crystal, system, functional, remark, d_O–C (3 nearest C) [Å], k_stretch(O–C) for the 3 nearest C atoms [eV/Å²], O–C distance (4th nearest C atom) [Å], spring constant along the line from oxygen to the 4th closest carbon atom [eV/Å²]
cubic diamond (carbon), "substitutional O atom, charge state +1, 1 unpaired electron", HSE06, "from a small supercell, whose images affect the defect strongly", 1.52, 3.9, 2.08, 5.9